## amorphous SiO2 with 4.1 OH groups/nm², C atom (in a molecule with no bond to the surface; bonded to O and Co; one of 2 alike) of intact adsorbed CoCp(CO)2, θ = 0.69 nm⁻²
HSE06 ΔSCF on r2SCAN+rVV10 geometries results
remark: not checked against measurements; one small patch, and a learned potential made the glass; the surface is metastable, as it has a lower form
core-level C 1s binding-energy shift (relative to C bonded to O and Co in gaseous CoCp(CO)2): -0.26 eV

## polar orthorhombic (Pca21) ZrO2 with Fe on 6.25% of the cation sites and compensating vacancies on 1.56% of the O sites, stress-free, one quasi-random Zr30Fe2O63 cell, uniform polarization reversal with oxygen crossing the cation planes, through Pbcm
GGA-PBEsol results
remark: the same calculation in r2SCAN+rVV10 missed its lab check; real films switch at far lower fields
intrinsic coercive field from the path's steepest slope (forward): 13.2 MV/cm
intrinsic coercive field from the path's steepest slope (backward): 12.7 MV/cm